HISS gives C interstitial near the nitrided SiO<sub>2</sub>/4H-SiC interface on the polar (0001) and (000-1) faces (0.6 Å into the amorphous SiO2 from interface 2, the C face, (000-1), of 4H-SiC against nitrided SiO2, bonded to 2 C at charge +2, bonded to 1 C + 3 Si at charge -2) (remark: one site in one model; includes a wider rearrangement of the stack; its rebonding leaves an atom further out short of a bond; the defect moves or rebonds away from this site; not converged with the cell's size; its depth differs with its charge; the same calculation in HSE06 missed its lab check) an effective correlation energy U (charge +1) of 3.17 eV, an effective correlation energy U (charge 0) of 2.61 eV and an effective correlation energy U (charge -1) of 0.54 eV.

r²SCAN predicts that Ga substituting for As near the interface of Al<sub>2</sub>O<sub>3</sub> with the cation-terminated In<sub>0.5</sub>Ga<sub>0.5</sub>As(001) surface (0.7 Å into the In0.5Ga0.5As from interface 2, the lower cation-terminated (001) face of In0.5Ga0.5As against Al2O3, at a site bonded to 2 Ga + 2 In) (remark: one site in one model; includes a wider rearrangement of the stack; the defect moves or rebonds away from this site; not converged with the cell's size; its depth differs with its charge; the same calculation in HSE06 missed its lab check) has an effective correlation energy U (charge 0) of 0.69 eV.